Calculated properties

formula	space group	system	functional	volume [Å³/atom]
SrCaVO₄	I4mm, #107	-	SevenNet-0 (machine-learned potential)	13.1
Ga₃B₃N₅As	P3m1, #156	at 1 GPa	r2SCAN+rVV10	10.0